DFT results

Ag3InI6 in C2 | r²SCAN+rVV10 | cell volume per atom 37.5 A^3/atom
rhombohedral CuLaO3 (10-17) | r²SCAN+rVV10 (remark: may be polar) | E_surf 1.68 J m⁻²
Ga2IrLi in #225, N_i | r²SCAN (remark: sensitive to the k-mesh) | Eb of one added N atom -1.13 eV
NbRe in Cmmm, (010) surface | r²SCAN | electron work function 4.63 eV